Al<sub>3</sub>Sn (space group C2/m, no. 12) was studied in PBEsol, where its incompressibility equals 66 GPa.
Mg3CdZn2S6 (space group P3m1) was studied in PBEsol, where its incompressibility equals 64 GPa.
Cd4Mg2S3Se3 (space group P3m1) was studied in PET-OMat-S (machine-learned potential), where its incompressibility equals 49 GPa.
C<sub>5</sub>Hf<sub>2</sub>Si<sub>3</sub> (space group R3m, no. 160) was studied in PET-MAD-S 1.6 (machine-learned potential), where its incompressibility equals 173 GPa.
O<sub>3</sub>TlY (space group R32, no. 155) was studied in MACE-MPA-0 (machine-learned potential), where its incompressibility equals 128 GPa.
Within PET-OMat-S (machine-learned potential), NRuTa (space group P4/nmm, no. 129) is found to have an incompressibility of 285 GPa.
Within MACE-MPA-0 (machine-learned potential), LaO<sub>2</sub>STi (space group P4/mmm, no. 123) is found to have an incompressibility of 150 GPa.
Al2AsSb (space group P-4m2) was studied in PBEsol, where its incompressibility equals 62 GPa.